Calculated properties

[HSE06 on r2SCAN+rVV10 geometries] T-phase (P42/nmc) Hf₀.₅Zr₀.₅O₂ (110) film with 2 layers of metal ions and vacuum on both sides, hkl referred to a 3.6×3.6×5.2 Å cell, Hf/Zr alternating planes, in-plane cell optimized but areas taken as cut, clean surfaces (remark: not checked against measurements): energy of the crystal that it was cut from relative to the bulk monoclinic (P21/c) phase = 124.8 meV per cation